With r2SCAN+rVV10, we obtain for Co₂Si(001) on top of RbSmO₂(0001) (remark: this method failed a lab check: work of separation) an ideal work of separation (W_sep) of 0.449 J/m². Calculations on TiIr₃(110) on top of Mo(110) with r2SCAN+rVV10 yield an ideal work of separation (W_sep) of 5.55 J/m², a shortest film–substrate distance of 2.51 Å and a contact potential difference Φ(TiIr₃) − Φ(Mo) of 0.0710 eV. With r2SCAN+rVV10 with HSE06 band edges, we obtain for Fm-3m Yb(111) on P63/mmc BN(0001) (remark: this method failed a lab check: a barrier's change between two metals on one substrate) an n-type Schottky barrier height of 1.07 eV and a p-type Schottky barrier height of 4.45 eV. Calculations on Nb₃Sn(100) on top of Cu(100), lattice match 2 with r2SCAN+rVV10 yield an ideal work of separation (W_sep) of 3.07 J/m², a shortest film–substrate distance of 2.49 Å and a contact potential difference Φ(Nb₃Sn) − Φ(Cu) of -0.263 eV. With r2SCAN+rVV10, we obtain for Fm-3m Au(110) on P3221 SiO2(01-11) a shortest film–substrate distance of 2.12 Å. With HSE06+SOC, we obtain for the GaAs/Al₀.₉₃₇₅Ga₀.₀₆₂₅As₀.₆₂₅Sb₀.₃₇₅ heterojunction, coherently strained to (001)-oriented GaAs a conduction band offset (Al₀.₉₃₇₅Ga₀.₀₆₂₅As₀.₆₂₅Sb₀.₃₇₅ relative to GaAs) of 0.0763 eV and a theoretical band gap Eg of GaAs of 1.30 eV. Calculations on Fm-3m Ni(110) on F-43m CdS(110) with r2SCAN+rVV10 yield a shortest film–substrate distance of 2.23 Å and an interfacial dipole energy of -0.0276 eV. Calculations on F-43m BeSe(110) on F-43m InP(110) with r2SCAN+rVV10 yield an ideal work of separation (W_sep) of 0.307 J/m², a shortest film–substrate distance of 2.19 Å and an interfacial dipole energy of -0.0293 eV. With r2SCAN+rVV10, we obtain for CaMg₂Bi₂(0001) on top of K₂Se(111) an ideal work of separation (W_sep) of 0.526 J/m², a shortest film–substrate distance of 2.54 Å and an interfacial dipole energy of 1.58 eV. Calculations on BaZrO₃(110) on top of CuInSe₂(110) with r2SCAN+rVV10 yield an ideal work of separation (W_sep) of 1.02 J/m², a shortest film–substrate distance of 2.06 Å and an interfacial dipole energy of -0.885 eV. Calculations on Cu(100) on top of MgTe(112̄0), lattice match 2 with r2SCAN+rVV10 yield a shortest film–substrate distance of 2.58 Å and an interfacial dipole energy of 0.281 eV. With r2SCAN+rVV10 with HSE06 band edges, we obtain for the BN/GeS vdW heterojunction (remark: this method failed a lab check: barrier for holes) a valence band offset (GeS relative to BN) of 1.28 eV. With r2SCAN+rVV10, we obtain for HfSiO₄(100) on top of MgF₂(110) an ideal work of separation (W_sep) of 0.818 J/m², a shortest film–substrate distance of 2.12 Å and an interfacial dipole energy of -0.731 eV. With r2SCAN+rVV10, we obtain for Fm-3m Au(110) on P63/m Nb3S4(10-10) an ideal work of separation (W_sep) of 1.55 J/m², a shortest film–substrate distance of 2.49 Å and a contact potential difference Φ(Au) − Φ(Nb₃S₄) of 1.38 eV. With r2SCAN, we obtain for Ca₂Sn₃O₈ (R3̄m, #166) a V/N of 13.9 Å^3/atom. With r2SCAN+rVV10 with HSE06 band edges, we obtain for a Nb₅Se₄(110)/SiO₂(001) (I4̄2d) Schottky contact (remark: this method failed a lab check: a barrier's change between two metals on one substrate) an n-type Schottky barrier height of 2.48 eV and a p-type Schottky barrier height of 5.34 eV. Calculations on rhombohedral Al₂O₃(011̄2) covered by YAlO₃(110) with r2SCAN+rVV10 with HSE06 band edges yield a valence band offset (YAlO₃ relative to Al₂O₃) of -0.426 eV and a conduction band offset (YAlO₃ relative to Al₂O₃) of -1.27 eV. Calculations on Cmcm InVO4(011) on Fm-3m RbH(110) with r2SCAN+rVV10 yield an ideal work of separation (W_sep) of 1.15 J/m², a shortest film–substrate distance of 1.73 Å and an interfacial dipole energy of 1.88 eV. With r2SCAN+rVV10 with HSE06 band edges, we obtain for Ba₂SnO₄(001) covered by CsF(100) a valence band offset (CsF relative to Ba₂SnO₄) of -2.79 eV and a conduction band offset (CsF relative to Ba₂SnO₄) of 0.132 eV. Calculations on ZnTe(100) on top of SrS(100) with r2SCAN+rVV10 yield an ideal work of separation (W_sep) of 0.692 J/m², a shortest film–substrate distance of 2.37 Å and an interfacial dipole energy of 1.62 eV. Calculations on the NbSi₂/BP(001) metal-semiconductor junction with r2SCAN yield a specific interfacial energy of 1.92 J/m². With r2SCAN+rVV10, we obtain for Nb(110) on top of YBO₃(100) (remark: this method failed a lab check: work of separation) an ideal work of separation (W_sep) of 1.72 J/m². With r2SCAN+rVV10 with HSE06 band edges, we obtain for hexagonal MoTe₂(0001) covered by As₂Te₃(001) a valence band offset (As₂Te₃ relative to MoTe₂) of 0.343 eV and a conduction band offset (As₂Te₃ relative to MoTe₂) of -0.201 eV. With r2SCAN+rVV10 with HSE06 band edges, we obtain for P21/c Ba2Bi2O5(100) on Pmn21 Cu2CdGeS4(010) a valence band offset (Ba₂Bi₂O₅ relative to Cu₂CdGeS₄) of -0.647 eV and a conduction band offset (Ba₂Bi₂O₅ relative to Cu₂CdGeS₄) of 0.385 eV. Calculations on Hf₂CN (P4/mmm, #123) with r2SCAN yield a formation energy from the elements of -1.56 eV atom⁻¹. With r2SCAN, we obtain for amorphous SiO₂/HfO₂ with a mixed-oxide dipole layer (75% Pa, 25% Li) (remark: a learned potential made the glass) a Vth change of -0.381 V, a change in thickness on adding the layer of 2.71 Å and a per-cation energy referenced to the corresponding crystalline oxide of -0.015 eV. Calculations on I-42d CuInSe2(110) on F-43m ZnSe(110) with r2SCAN+rVV10 yield an ideal work of separation (W_sep) of 1.06 J/m², a shortest film–substrate distance of 2.38 Å and an interfacial dipole energy of 0.0345 eV. Calculations on Ba₂Bi₂O₅(100) on top of Cu₂ZnSiS₄(010) with r2SCAN+rVV10 yield an ideal work of separation (W_sep) of 0.620 J/m², a shortest film–substrate distance of 1.94 Å and an interfacial dipole energy of -1.12 eV. With a dielectric-dependent hybrid+SOC, we obtain for the β-Al₀.₇₅In₀.₂₅GaO₃/β-Ga₂O₃ heterojunction, coherently strained to (001)-oriented β-Al₀.₂₅In₀.₂₅Ga₁.₅O₃ (remark: this method failed a lab check: barrier for holes) a valence band offset (β-Al₀.₇₅In₀.₂₅GaO₃ relative to β-Ga₂O₃) of -0.0301 eV. Calculations on a LaZn(110)/tetragonal BaTiO₃(100) Schottky contact with r2SCAN+rVV10 with HSE06 band edges (remark: this method failed a lab check: a barrier's change between two metals on one substrate) yield an n-type Schottky barrier height of 0.0550 eV and a p-type Schottky barrier height of 3.23 eV. Calculations on amorphous BScO3 on GaN with r2SCAN with hybrid band edges (remark: a learned potential made the glass; this method failed a lab check: barrier for electrons) yield an electron barrier height of 3.04 eV. With r2SCAN+rVV10, we obtain for Ti₂N(110) on top of α-W(110) an ideal work of separation (W_sep) of 4.22 J/m², a shortest film–substrate distance of 2.44 Å and a contact potential difference Φ(Ti₂N) − Φ(W) of -1.59 eV.